First-principles data

optB88-vdW//r2SCAN+rVV10 run on OH-terminated amorphous Al₂O₃ (7.2 OH nm⁻²), reaction [C2H5O]* + MoF6 → F* + [C2H5O]MoF5 at a full inhibitor layer of ethanol (bound by EtOH + OH* → C2H5O* + H2O; 5.4 per nm²), lateral cell area: 1.11 nm² (remark: not checked against measurements; a higher saddle may lie on the way; from a constrained structure, not a true saddle; one patch of a glass that a learned potential made; the slab has a lower form) finished: ETS relative to the separated reactants = -0.49 eV, Ea from the adsorbed state = 0.12 eV
a collision-limit estimate on r2SCAN-D4//PBE0-D3(BJ) with Lindemann falloff run on gas-phase reaction CH3NHCCH → CH3NCCH + H (remark: not checked against measurements) finished: lg(k_upper / s⁻¹) at 300 °C, 100 Pa of N₂ = -12.0
r2SCAN ΔSCF run on InGaZnO₄ with an amorphous structure, O atom (neighbours Zn at 2.09 Å (which has 5 O), Ga at 2.11 Å (5 O), In at 2.14 Å (5 O), In at 2.18 Å (5 O)), quenched structure 2, no defects (remark: not checked against measurements; a learned potential made the glass) finished: O 1s XPS binding energy shift vs. the mean over O atoms in the defect-free film = -0.35 eV
HSE06 (partly with r2SCAN force constants) + T-matrix and Boltzmann transport run on zinc-blende Ge₀.₅Si₀.₅ in F4̄3m, Nb_Si defect, 300 K, relaxation time approx., ordered approximant, 1e20 defects/cc, each with charge -1 and 2 unpaired e⁻, excl. free-carrier scattering (remark: the same calculation in r2SCAN missed its lab check on dopants that give free carriers; leaves out scattering by the defect's spin or reorientation; from a small supercell, whose images affect the defect strongly; the real, disordered material conducts heat much less well) finished: phonon frequency at 50% cumulative lattice thermal conductivity = 1.3 THz, mean free path below which phonons carry 50% of the heat = 850 nm